Compound	Space group	Case	Method	Result
AlPO4	I-4	Si substituting for Al, under -1.5% of biaxial strain in the (001) plane, 20% Si	PBEsol	unit-cell edge length a 4.961 Å; length of lattice vector c 7.433 Å; average distance from the dopant site to its 4 nearest neighbors 1.637 Å; volume change per atom -0.335 %
trigonal ScAl2N3	P-3m1, no. 164	-	PBE	unit-cell edge length a 3.505 Å; length of lattice vector c 12.68 Å; ρ_calc 3.469 g/cc; mean nearest-neighbour (NN) spacing 2.004 Å; minimum interatomic distance 1.986 Å